Calculated properties

Q: What does MEAM (force field) give for the (100) facet of MnFe3Co [Imm2, no. 44] (3.6 Å thick film)?
A: The surface energy per unit area is 2.2 J m-2.

Q: What does r2SCAN meta-GGA give for the (010) facet of ordered Mg0.5Zn0.5S0.75Te0.25 [Cm, no. 8] (4.0 Å thick film)?
A: The surface energy per unit area is 0.4 J m-2.

Task: estimate the PET-OMat-S (machine-learned potential) result for the (100) facet of Si4CGe3 [I-42m, no. 121] (5.2 Å thick film).
Answer: surface energy per unit area 1.1 J m-2

Q: What does DFT (PBEsol) give for the (100) facet of SrAu2Zn2 [I4/mmm, no. 139] (6.3 Å thick film)?
A: The surface energy per unit area is 0.9 J m-2.